DFT results

When a Ga atom (bonded to 4 N at 1.89 to 2.34 Å and 1 H at 1.94 Å; bonded to the added H; 3.4 Å into the Al0.25Ga0.75N from the interface at the Ga face (0001) of GaN) at interstitial H (charge +1; 5.4 Å into the Al0.25Ga0.75N from the interface at the Ga face (0001) of GaN) in a stack of commensurately strained Al₀.₂₅Ga₀.₇₅N on (0001) GaN is calculated with PBEsol ΔSCF on HSE06 geometries (remark: atoms' shifts narrowly missed their lab check; one small model of the interface; the alloy is an ordered stand-in; includes this model's interface dipole), the Ga 2p XPS peak shift towards higher binding energy from the mean peak position inside defect-free GaN is 1.14 eV, the ΔE_init(Ga 2p) relative to the mean binding energy inside defect-free GaN is 1.25 eV and the Ga 2p final-state shift vs. the average peak position in the interior of the pristine GaN is -0.11 eV.
We ran r2SCAN ΔSCF on a Ga atom (with a share of the trapped electrons; neighbours O at 1.88, 1.92 and 1.95 Å; nearest metal Zn at 2.44 Å; 4.25 Å from the defect) at an O vacancy holding one H (charge -1; as H on metal; the missing O was bonded to 2 In and 1 Zn; nearest metals In at 2.0 Å, In at 2.1 Å, Zn at 2.7 Å, Zn at 3.5 Å and In at 3.6 Å) in amorphous InGaZnO4 of low density (5.53 g/cm³) (remark: not checked against measurements; a learned potential made the glass; it may ionize in a larger cell; metals trap two of the electrons, and in HSE06 such forms are almost never as stable as charge +1; without the cell's charged background, about 0.2 eV higher per unit of positive charge) and found that its Ga 2p BE shift vs. mean Ga BE of the defect-free film is -0.95 eV.
We ran PBEsol ΔSCF on r2SCAN geometries on Y on Ga's site in zinc-blende GaAs (F-43m) (charge 0, atom: Ga with 4 As at 2.43 to 2.46 Å, 4.1 Å from the defect) (remark: such values missed their lab check, which had only other elements; one k-point can split like atoms by about 0.3 eV) and found that its Ga 2p core-level shift relative to the perfect crystal is 0.00 eV.
When a Ga atom (neighbours O at 1.80, 1.93, 2.11 and 2.23 Å; H at 1.56 Å; nearest metal Ga at 2.89 Å; 1.56 Å from the defect) at interstitial H (charge -1; as H on metal; nearest metals Ga at 1.6 Å, Ga at 2.0 Å, Ga at 2.4 Å, In at 3.1 Å and Ga at 3.2 Å) in amorphous In-Ga oxide (In:Ga = 1:5) is calculated with LAK ΔSCF on r2SCAN geometries (remark: not checked against measurements; a learned potential made the glass; usually not the lowest form at this charge; without the cell's charged background, about 0.2 eV higher per unit of positive charge), the Ga 2p BE shift vs. mean Ga BE of the defect-free film is -0.28 eV.
We ran HSE06 ΔSCF on r2SCAN geometries on a Ga atom (neighbours O at 1.82, 1.84, 1.89 and 2.02 Å; nearest metal Ga at 2.77 Å; 2.45 Å from the defect) at an O vacancy (charge +2; the missing O was bonded to 3 Ga; nearest metals Ga at 2.4 Å, Ga at 2.4 Å, Ga at 3.0 Å, Ga at 3.2 Å and Ga at 3.5 Å) in Ga₂O₃ in the amorphous state (remark: not checked against measurements; a learned potential made the glass; includes a lasting rearrangement of the glass; without the cell's charged background, about 0.2 eV higher per unit of positive charge) and found that its Ga 2p BE shift vs. mean Ga BE of the defect-free film is 0.85 eV.
When a Ga atom (with a share of the trapped electrons; neighbours O at 1.92, 1.93 and 2.01 Å; nearest metal Zn at 2.44 Å; 1.61 Å from the defect) at an O vacancy (charge 0; the missing O was bonded to 1 Ga and 3 Zn; nearest metals Zn at 1.4 Å, Ga at 1.6 Å, Zn at 2.0 Å, Zn at 2.0 Å and Ga at 3.1 Å) in amorphous In-Ga-Zn-O (In:Ga:Zn = 1:3:2) is calculated with r2SCAN ΔSCF (remark: not checked against measurements; a learned potential made the glass), the Ga 2p BE shift vs. mean Ga BE of the defect-free film is -0.20 eV.
We ran HSE06 ΔSCF on r2SCAN geometries on a Ga atom (neighbours O at 1.80, 1.82 and 1.84 Å; H at 1.71 Å; nearest metal Zn at 2.89 Å; 1.71 Å from the defect) at an O vacancy holding one H (charge +1; as H on metal; the missing O was bonded to 1 Ga and 2 Zn; nearest metals Zn at 1.9 Å, Ga at 1.9 Å, Zn at 2.3 Å, Zn at 3.5 Å and In at 3.6 Å) in amorphous In-Ga-Zn oxide (In:Ga:Zn = 1:1:4) (remark: not checked against measurements; a learned potential made the glass; without the cell's charged background, about 0.2 eV higher per unit of positive charge) and found that its Ga 2p BE shift vs. mean Ga BE of the defect-free film is 0.11 eV.
When a Ga atom (neighbours O at 1.81, 1.87, 1.87 and 1.91 Å; nearest metal Zn at 2.99 Å) in amorphous In-Ga-Zn-O (In:Ga:Zn = 3:1:2) (defect-free, quenched sample 7) is calculated with HSE06 ΔSCF on r2SCAN geometries (remark: not checked against measurements; a learned potential made the glass), the Ga 2p BE shift vs. mean Ga BE of the defect-free film is 0.30 eV.
We ran r2SCAN ΔSCF on a Ga atom (neighbours O at 1.82, 1.85 and 1.86 Å; H at 1.65 Å; nearest metal Ga at 2.98 Å; 1.65 Å from the defect) at an O vacancy holding one H (charge +1; as H on metal; the missing O was bonded to 1 In and 2 Ga; nearest metals Ga at 1.8 Å, In at 1.9 Å, Ga at 2.2 Å, Ga at 3.6 Å and Ga at 3.7 Å) in amorphous In-Ga-Zn-O (In:Ga:Zn = 1:2:1) (remark: not checked against measurements; a learned potential made the glass; includes a lasting rearrangement of the glass; without the cell's charged background, about 0.2 eV higher per unit of positive charge) and found that its Ga 2p BE shift vs. mean Ga BE of the defect-free film is -0.01 eV.
We ran PBEsol ΔSCF on r2SCAN geometries on F_N-O_N in wurtzite GaN (P6₃mc, No. 186) (charge +1, atom: Ga with 2 N at 2.00 Å, 1 O at 2.11 Å, 1 F at 2.43 Å and 1 Ga at 2.70 Å, 2.1 Å from the defect) (remark: such values missed their lab check, which had only other elements) and found that its Ga 2p core-level shift relative to the perfect crystal is 0.36 eV.
When a Ga atom (neighbours O at 1.83, 1.89, 1.94 and 2.31 Å; H at 1.61 Å; nearest metal Ga at 2.90 Å; 1.61 Å from the defect) at interstitial H (charge -1; as H on metal; nearest metals Ga at 1.6 Å, Zn at 1.7 Å, Ga at 2.5 Å, Ga at 3.0 Å and In at 3.0 Å) in amorphous In-Ga-Zn-O (In:Ga:Zn = 2:3:1) is calculated with r2SCAN ΔSCF (remark: not checked against measurements; a learned potential made the glass; usually not the lowest form at this charge; includes a lasting rearrangement of the glass; without the cell's charged background, about 0.2 eV higher per unit of positive charge), the Ga 2p BE shift vs. mean Ga BE of the defect-free film is -0.42 eV.
When a Ga atom (neighbours O at 1.86, 1.87, 1.91, 1.92 and 2.18 Å; nearest metal Zn at 2.85 Å; 2.5 Å from the defect) at interstitial H (charge +1; as a hydroxyl; nearest metals Zn at 2.4 Å, Ga at 2.5 Å, In at 2.6 Å, In at 2.7 Å and In at 2.7 Å) in amorphous In-Ga-Zn-O (In:Ga:Zn = 2:1:1) is calculated with HSE06 ΔSCF on r2SCAN geometries (remark: not checked against measurements; a learned potential made the glass; without the cell's charged background, about 0.2 eV higher per unit of positive charge), the Ga 2p BE shift vs. mean Ga BE of the defect-free film is 0.08 eV.